Calculated properties

Q: What does MS1 give for CsRbSrSe2O8 (R3m) (remark: doubtful: the cell and its end members may not have kept one structure)?
A: The energy of mixing from Rb2SrSe2O8 and Cs2SrSe2O8 in the R-3m structure is 3.163 meV/atom.